Simulation summary

Compound & Symmetry & System & Theory & Density of states within about 0.2 eV of the Fermi energy [states/eV per atom] \\
\hline
Ir2NiSi6 & I4/mmm & (100) surface, 5.9 Å film & vdW-DF-cx & 0.367 \\
HfSn$_2$ & - & slab model of the (0001) surface, about 13 Å thick, with Sb for the outermost Sn & DFT (PBEsol) & 0.685 \\
Nb & - & (001) face, 4.9 Å film & DFT (PBE) & 0.927 \\
ordered Mg$_{0.75}$Cd$_{0.25}$ & - & slab model of the (0001) surface, about 10 Å thick & WC & 0.493 \\